* AsNbO4 (Pmn21): LDA calculated E_gap 2.55 eV
* DyLaNi2C4 (Amm2): GGA-PBEsol cell length a 7.491 angstrom, b-axis lattice constant 4.509 angstrom, unit-cell edge length c 5.970 angstrom, calculated density 7.688 g cm⁻³, avg. NN distance rNN 1.837 angstrom, min. Ni–1NN distance 1.934 angstrom
* BaTiO3 (Amm2): GW (G0W0 from PBE) calculated E_gap 4.05 eV; vs experiment: BaTiO3 (P4mm): band gap 3.3 eV (n-type)
* hexagonal GaZn3PAs2 (#187): WC DOS near EF (about ±0.2 eV) 0.527 states/eV per atom